Calculations on a F-on-O substitution (F(O)) in Ni1 O6 Pb1 Sr3 (space group R-3c, rhombohedral) (1/24 substitution) with PBEsol+DMFT yield a largest persistent d-electron local moment in the paramagnet of 1.864 Bohr magnetons and a max. instantaneous d moment of 1.903 Bohr magnetons. With SevenNet-l3i5 (machine-learned potential), we obtain for ZnGa2Se2S2 (space group P-42m) an average volume per atom of 23.1 Å³/atom. Calculations on a neutral Ge monovacancy (V(Ge)) (site 3 of 4) in Ge5 Ni4 Pt4 Si3 (space group Cm, monoclinic) (calculated in a cell of 32 atoms) with DFT (PBEsol) yield a density of states N(E) averaged over approximately EF ± 0.4 eV of 0.329 states/eV per atom. Calculations on a sheet of Ga2TeS with r²SCAN+D3(BJ)-ATM yield a CBM depth below vacuum of 4.02 eV.